{"compound": "BaCoGe", "space_group": "No. 67", "method": "r2SCAN+rVV10", "electrons per atom (filled shells, Ge 4p)": 3.6, "band centre from the Fermi level (filled shells, Ge 4p) [eV]": -2.63}